DFT results

compound  symmetry  theory  result
Sr2Au3GaSn4  P-4m2  r²SCAN  principal EFG component Vzz at the Sr site 2.49 ×10²¹ V/m²; EFG asymmetry parameter η at the Sr site 0.51; absolute value of the nuclear quadrupole coupling constant of strontium 18.4 MHz; highest zero-field quadrupole resonance frequency of the Sr nuclei 3.00 MHz; principal EFG component Vzz at the Ga site -6.12 ×10²¹ V/m²; EFG asymmetry parameter η at the Ga site 0.00
Sr3Pt2Si2  Immm  r²SCAN  optical reflectivity R at 450 nm 54 %; optical reflectivity R at 550 nm 55 %; optical reflectivity R at 633 nm 58 %; optical reflectivity R at 650 nm 59 %
Ba3NiRuIrO9  P-3m1  HSE06  maximum absolute local magnetic moment on Ni (atomic-sphere integration) 1.76 Bohr magnetons; maximum absolute local magnetic moment on Ru (atomic-sphere integration) 1.53 Bohr magnetons; maximum absolute local magnetic moment on Ir (atomic-sphere integration) 0.83 Bohr magnetons; maximum absolute local magnetic moment on O (atomic-sphere integration) 0.24 Bohr magnetons
LaBeGe2  Cmcm  r²SCAN  mean Bader atomic volume of lanthanum 22.1 Å³; mean Bader atomic volume of beryllium 3.9 Å³; mean Bader atomic volume of germanium 25.8 Å³
K2Ni2HfSe4  P-1  r2SCAN shifted to the HSE06 gap  calculated optical absorption onset relative to Eg 0.25 eV; lowest photon energy with direct absorption coefficient α_dir ≥ 10 μm⁻¹ 1.08 eV; linear absorption coefficient (direct transitions, 589 nm) 10 per μm; η_max of an ideal 0.5 μm thick solar cell (direct transitions only) 21.7 %
Cs3Ru2OCl10  I4/mmm  HSE06  calculated band gap 0.8 eV
Ag2MgTiSe4  I-4  HSE06  calculated band gap 2.0 eV
Ni2Pt3Cu3  Immm  r²SCAN  Ni 3d orbital occupancy per atom 8.8; band center ε_3d − EF of occupied Ni states -2.04 eV; Pt 5d orbital occupancy per atom 9.1; band center ε_5d − EF of occupied Pt states -3.40 eV; Cu 3d orbital occupancy per atom 9.7; band center ε_3d − EF of occupied Cu states -2.61 eV
Ba2ScUO6  Fm-3m  r2SCAN+U shifted to the HSE06 gap  lowest photon energy with direct absorption coefficient α_dir ≥ 10 μm⁻¹ 5.53 eV; linear absorption coefficient (direct transitions, 589 nm) 0.00 per μm; η_max of an ideal 0.5 μm thick solar cell (direct transitions only) 0.0 %
CuFe2InSe4  I-42m  r²SCAN  electron effective mass 0.80 m_e
Pd12Zn3As  P4/mmm  r²SCAN  D(EF) 0.88 per eV per atom
orthorhombic perovskite NdGaO3  -  r²SCAN  principal EFG component Vzz at the Ga site 0.73 ×10²¹ V/m²; EFG asymmetry parameter η at the Ga site 0.97; absolute value of the nuclear quadrupole coupling constant of gallium 3.02 MHz; highest zero-field quadrupole resonance frequency of the Ga nuclei 1.73 MHz
Th2Cd3Sn3  Pmmm  r²SCAN  partial DOS of Th 6d states at EF per eV and Th atom 0.68; partial DOS of Th 5f states at EF per eV and Th atom 0.48; partial DOS of Cd 4d states at EF per eV and Cd atom 0.010; partial DOS of Sn 5s states at EF per eV and Sn atom 0.047; partial DOS of Sn 5p states at EF per eV and Sn atom 0.39
BaAgAu2Sn  I-4m2  r²SCAN  Ba 5p orbital occupancy per atom 6.0; band center ε_5p − EF of occupied Ba states -13.72 eV; Ag 4d orbital occupancy per atom 9.9; band center ε_4d − EF of occupied Ag states -4.62 eV; Au 5d orbital occupancy per atom 9.7; band center ε_5d − EF of occupied Au states -4.56 eV
Ti3PdPt2In2Al  Amm2  r²SCAN  absolute local spin moment on Ti including SOC 0.56 Bohr magnetons
CaSc5In3  P63/mcm  r²SCAN  total magnetic moment per atom 0.2 μB/atom
ScCu  Pnma  r²SCAN  absolute value of the nuclear quadrupole coupling constant of copper 27.7 MHz; highest zero-field quadrupole resonance frequency of the Cu nuclei 14.1 MHz
LaCu2Al  P6_3/mmc  r²SCAN  D(EF) 0.70 per eV per atom
V5Ir  Cmmm  r²SCAN  lightness (L*) 81; CIELAB a* 4; CIELAB yellow-blue coordinate b* 3; CIE 1976 a,b chroma 5
Co5Ir4  I4/mmm  r2SCAN + SOC  magnetic anisotropy constant K -14.8 MJ/m³; magnetic anisotropy ΔE -2.1 meV per magnetic atom; μ₀M_spin 1.23 T
Y3Zn4Sn2  C2/m  r²SCAN  shortest Zn–Zn distance 2.49 Å; nearest-neighbour bond length d(Zn–Sn) 2.68 Å; nearest-neighbour bond length d(Y–Zn) 2.97 Å
MgNbIr2  P4/mmm  r²SCAN  compression modulus 175 GPa
CuFeCrO4  P4_122  r2SCAN+U  mean Bader atomic volume of copper 10.9 Å³; mean Bader atomic volume of iron 7.5 Å³; mean Bader atomic volume of chromium 7.5 Å³; mean Bader atomic volume of oxygen 11.7 Å³
PdH2I4  P-1  r2SCAN+rVV10  nearest-neighbour bond length d(H–I) 1.62 Å; nearest-neighbour bond length d(Pd–I) 2.64 Å